* rhombohedral Ba2La2CoTe2O12 (R-3), neutral vacant Te site (VTe), supercell size: 38 atoms: DFT-r2SCAN (remark: doubtful: the run may have ended in a false, metastable or unconverged electronic or spin state) net spin moment of the cell 8 μB, largest spin moment on one atom 2.861 μB
* tetragonal V4CrCo (P4/mmm), (110) surface plane, slab thickness = 6.1 Å: DFT-r2SCAN (remark: doubtful) surface energy 2.6 J/m²
* CsHgAlF6 (P312), neutral H interstitial, 27-atom cell: DFT-r2SCAN largest shift of a host atom 1.151 Å
* trigonal LaCrP2O8 (P-3): DFT-r2SCAN largest spin moment on one atom 2.555 μB
* tetragonal SrAuZn2Sn (I4mm), neutral vacant Sr site (VSr), 25-atom cell, chemical potentials of the pure elements: DFT-PBEsol formation energy 3.4 eV
* tetragonal Mg4Rh5Ge (P4/mmm), (110) surface plane, slab thickness = 8.6 Å: vdW-DF3-opt2 work function 4.6 eV
* Y4AgAl3 (P4/mmm), (110) surface, 12.6 Å film: EV93 density of states within about 0.2 eV of the Fermi level 0.698 states/eV per atom
* orthorhombic CsUCuSe3 (Cmcm), neutral Cu-on-U antisite defect (CuU), 36-atom cell, chemical potentials of the pure elements: SevenNet-l3i5 (machine-learned potential) formation energy 3.2 eV